Calculated properties

| Compound | System | Theory | Remark | Result |
|---|---|---|---|---|
| reaction Rh(C2H4)2(acac)* → Rh(C2H4)2* + acac* on Rh(111) precovered with 10.2 Si per nm² | 1.57 nm² cell, acac: acetylacetonate | rev-vdW-DF2 | this method missed its lab check on clean surfaces' barriers; the surface itself rearranges; a bond is so stretched that an adsorbate may be little more than its pieces; an adsorbed state may be short-lived; the saddle has no imaginary mode on a rigid slab | ETS − EIS, with the adsorbed reactant as initial state 0.08 eV |
| reaction Ti(C6H6)* → Ti* + C6H6* on N/Ti-terminated TiN(100) | - | optB88-vdW//rev-vdW-DF2 | the same calculation in rev-vdW-DF2 missed its lab check | ETS − EIS, with the adsorbed reactant as initial state 1.72 eV |
| the reaction SiH2I2* → SiHI2* + H* on Si-terminated NbSi2(10-12) precovered with 5.2 I per nm² | 1.53 nm² cell | r²SCAN+rVV10//rev-vdW-DF2 | the same calculation in rev-vdW-DF2 missed its lab check on clean surfaces' barriers; the surface itself rearranges | ETS − EIS, with the adsorbed reactant as initial state 0.76 eV; reverse activation barrier from the separately adsorbed products 0.93 eV |
| dissociation of adsorbed Ni(CH2CHCH2)2 into adsorbed Ni(CH2CHCH2) and CH2CHCH2 on the Ni/Si-terminated NiSi(111) surface bearing 2.6 H atoms per nm² | slab cell with a surface area of 1.16 nm² | RPBE//rev-vdW-DF2 | the layer rearranges into a higher form than its reference, and a lower one may exist | ETS − EIS, with the adsorbed reactant as initial state 0.56 eV; TS energy vs. gas-phase reactant -0.11 eV; coverage-induced shift of the transition-state energy from its clean-surface value, both relative to the gas phase 0.85 eV |
| reaction Hf(MeCp)2(NH)* → Hf(MeCp)2* + NH* on Hf/N-terminated HfN(100) | - | r²SCAN+rVV10//rev-vdW-DF2 | the same calculation in rev-vdW-DF2 missed its lab check; an adsorbate's ring lies on the surface, and has nearly left its metal; the barrier may be far too high, as the path may not begin at the reactant's lowest pose | ETS − EIS, with the adsorbed reactant as initial state 2.28 eV |
| CH3OH* → CH2OH* + H* on EtCp-precovered Mo(110) (2.3 EtCp/nm²) | slab cell with a surface area of 1.75 nm² | RPBE//rev-vdW-DF2 | the reactant is unbound in this method, so this means little | ETS − EIS, with the adsorbed reactant as initial state 1.13 eV |
| SiH3Cl* dissociating to SiH2Cl* + H* on Co/Si-terminated CoSi(100) at 2.6 acac/nm² | 1.56 nm² cell, acac: acetylacetonate | rev-vdW-DF2 | this method missed its lab check on clean surfaces' barriers; the barrier may be too high, as the path starts above the reactants' lowest state | ETS − EIS, with the adsorbed reactant as initial state 0.40 eV; reverse activation barrier from the separately adsorbed products 0.86 eV; TS energy vs. gas-phase reactant -0.09 eV |
| reaction Ir(C2H4)2(Cp)* → Ir(C2H4)2* + (Cp)* on Ir(111) precovered with 1.9 (Cp) per nm² | slab cell with a surface area of 1.61 nm² | RPBE//rev-vdW-DF2 | the layer has a lower arrangement that the search missed; the path may rise further; only an estimate, as no saddle converged; the reactant is unbound in this method, so this means little | ETS − EIS, with the adsorbed reactant as initial state 1.66 eV |